monoclinic zirconium(IV) oxide (P2$_1$/c, No. 14), $\mathrm{Ti_{Zr}}$-$\mathrm{C_{O}}$ complex, charge +1, spin 1/2, on the O site with 3 Zr at a mean 2.09 Å, about C1 symmetry, nucleus: Zr with 7 O at 2.03 to 2.38 Å, 3.16 Å from the atom with the most spin; DD-PBE0 on HSE06 geometries (remark: hardly checked against measurements for such a metal; this charge is never the stable one; the isotropic part lacks core polarization); b(⁹¹Zr) (axial hf coupling, A∥ = a + 2b) -2.49 MHz